Simulation summary

[r2SCAN] Ag2Pt3Pd3 (C2/m): shear modulus G = 51.0 GPa, Young's modulus = 140 GPa, negative ratio of transverse to axial strain = 0.37, volumetric mass density = 14.9 g/cc, K = 186 GPa, AU = 1.5
[r2SCAN] Sc2Pd2Ga3Ge (Cm): shear modulus G = 60.0 GPa, Young's modulus = 154 GPa, negative ratio of transverse to axial strain = 0.29, volumetric mass density = 7.24 g/cc, K = 120 GPa, AU = 0.43
[r2SCAN] ZnCu2Ba3 (P4/mmm): shear modulus G = 12.8 GPa, Young's modulus = 32.7 GPa, negative ratio of transverse to axial strain = 0.28, volumetric mass density = 5.32 g/cc, K = 24.8 GPa, AU = 0.03
[r2SCAN] AgCuZr6 (I4/mmm): shear modulus G = 45.3 GPa, Young's modulus = 119 GPa, negative ratio of transverse to axial strain = 0.31, volumetric mass density = 7.11 g/cc, K = 105 GPa, AU = 0.85